Calculated properties

compound & system & theory & remark & reaction energy at infinite separation of the adsorbed species [eV] \\
\hline
reaction AlH2(hfac)* → AlH2* + hfac* on Al-terminated θ-CuAl2(001) & hfac: hexafluoroacetylacetonate & optB88-vdW//rev-vdW-DF2 & this method puts whole depositions too far uphill; the surface itself rearranges & -0.13 \\
reaction Ni(dmap)* → Ni* + dmap* on Ni(111) & dmap: 1-dimethylamino-2-propoxide & r²SCAN+rVV10//rev-vdW-DF2 & this method puts whole depositions too far uphill & 0.21 \\